bare Ru(0001), Cl atom (bonded to Hf, and to Ru of the surface; one of 3 alike) of intact adsorbed HfCl4, coverage 0.99 per nm²; PBEsol ΔSCF on r2SCAN+rVV10 geometries (remark: its lab check passed, but had no case like this); Cl 2p3/2 core-electron binding energy (CEBE) from EF on a scale anchored to one measured line 198.61 eV
a-SiO2 functionalized with OH at 4.1 groups/nm², Cl atom (bonded to Al; accepting an H bond from O; one of 2 alike) of intact adsorbed AlMeCl2, coverage 0.69 × 10¹⁴ cm⁻²; HSE06 ΔSCF on r2SCAN+rVV10 geometries (remark: its lab check passed, but had no case like this; one small patch, and a learned potential made the glass; the surface is metastable, as it has a lower form); EB(Cl 2p3/2) (adsorbate-free surface E_vac = 0, calibrated to one experimental line) 204.82 eV
amorphous HfO2 layer between (001)-oriented TiN electrodes with an additional 5.2 oxygen atoms per square nanometre, added Cl atom (bonded to 1 Ti at 2.42 Å and 2 Hf at 2.76 to 2.99 Å; 2.3 Å into the amorphous HfO2 from the electrode's outer plane) at Cl on O's site (2.3 Å into the amorphous HfO2 from the electrode's outer plane) in a stack; PBEsol ΔSCF on r2SCAN geometries (remark: atoms' shifts narrowly missed their lab check; one small model of the interface; the stack has a lower, rebuilt form; the oxide's binding energies are probably too high); BE(Cl 2p3/2) from the Fermi level after calibration against a single measured line 198.42 eV
surface-hydroxylated m-HfO2(-111) (2.3 OH_t and 2.3 OH_br per nm²), Cl atom (in Cl3Si; bonded to Si) of reacted SiCl4 (split into Cl3Si (on Hf and O) and Cl (on Hf)), coverage 0.76 × 10¹⁴ cm⁻²; PBEsol ΔSCF on r2SCAN+rVV10 geometries (remark: its lab check passed, but had no case like this; other products may be lower); EB(Cl 2p3/2) (adsorbate-free surface E_vac = 0, calibrated to one experimental line) 204.03 eV
bare, unpassivated amorphous InGaZnO4, Cl atom (bonded to Zr) of intact adsorbed ZrCl4, coverage 0.86 × 10¹⁴ cm⁻²; PBEsol ΔSCF on r2SCAN+rVV10 geometries (remark: its lab check passed, but had no case like this; one small patch, and a learned potential made the glass); EB(Cl 2p3/2) (adsorbate-free surface E_vac = 0, calibrated to one experimental line) 204.22 eV
bare, unpassivated NiSi(010) (space group No. 62, Pnma setting, b shortest), Cl atom (bonded to Hf) of intact adsorbed HfCl4, coverage 0.89 × 10¹⁴ cm⁻²; r2SCAN ΔSCF on r2SCAN+rVV10 geometries (remark: its lab check passed, but had no case like this; the thin slab distorts; the surface is metastable, as it has a lower form); Cl 2p3/2 core-electron binding energy (CEBE) from EF on a scale anchored to one measured line 198.79 eV
clean RuAl(110), Cl atom (bonded to Nb, and to Ru of the surface; one of 4 alike) of intact adsorbed NbCl5, coverage 1.00 × 10¹⁴ cm⁻²; RPBE ΔSCF on r2SCAN+rVV10 geometries (remark: its lab check passed, but had no case like this; at best metastable, as a reacted form is lower); Cl 2p3/2 core-electron binding energy (CEBE) from EF on a scale anchored to one measured line 198.60 eV
gaseous niobium pentachloride (NbCl5), Cl atom (bonded to Nb; Cl-Nb 2.27 Å; one of 3 alike), free molecule; PBEsol ΔSCF on r2SCAN+rVV10 geometries (remark: its lab check passed, but lacked some of these elements); Cl 2p3/2 photoelectron peak position on a vacuum-referenced binding-energy scale calibrated with one experimental line 206.08 eV; chemical shift ΔEb of the chlorine 2p3/2 binding energy relative to chlorine bonded to hydrogen in HCl vapour -1.31 eV
partially F-terminated AlN(0001) (three F to every four top Al atoms), Cl atom (bonded to Al of the surface) of reacted AlCl3 (split into AlCl2 (on Al and F) and Cl (on Al)), coverage 1.00 × 10¹⁴ cm⁻²; PBEsol ΔSCF on r2SCAN+rVV10 geometries (remark: its lab check passed, but had no case like this; the slab has an unscreened polarization field; the slab's own field lowers the top's lines by roughly 0.55 eV against the substrate's; other products may be lower); EB(Cl 2p3/2) (adsorbate-free surface E_vac = 0, calibrated to one experimental line) 204.58 eV
hydroxylated α-Al2O3(0001) slab carrying 15.3 bridging OH groups per square nanometer of surface, Cl atom (in Cl5Si2; bonded to Si; accepting an H bond from O; Cl-Si 2.19 Å; one of 3 alike) of the adsorbed product of the step O-H* + Si2Cl6 → O-Si(SiCl3)Cl2* + HCl (SiCl3 = trichlorosilyl), coverage 0.73 × 10¹⁴ cm⁻²; PBEsol ΔSCF on r2SCAN+rVV10 geometries (remark: its lab check passed, but had no case like this; the product may have lower forms); EB(Cl 2p3/2) (adsorbate-free surface E_vac = 0, calibrated to one experimental line) 202.50 eV
bare Si(100) in the p(2×2) buckled-dimer reconstruction, Cl atom (in Cl2Zr; bonded to Zr; one of 2 alike) of reacted ZrCl4 (split into Cl2Zr (on Si) and 2 × Cl (on Si)), coverage 0.85 × 10¹⁴ cm⁻²; r2SCAN ΔSCF on r2SCAN+rVV10 geometries (remark: its lab check passed, but had no case like this; other products may be lower); EB(Cl 2p3/2) (adsorbate-free surface E_vac = 0, calibrated to one experimental line) 203.87 eV
bare β-Si3N4 (10-10) surface, Cl atom (in Cl2Hf; bonded to Hf, and to Si of the surface) of reacted HfCl4 (split into Cl2Hf (on N and Si) and 2 × Cl (on Si)), coverage 0.76 × 10¹⁴ cm⁻²; HSE06 ΔSCF on r2SCAN+rVV10 geometries (remark: its lab check passed, but had no case like this; other products may be lower); EB(Cl 2p3/2) (adsorbate-free surface E_vac = 0, calibrated to one experimental line) 206.50 eV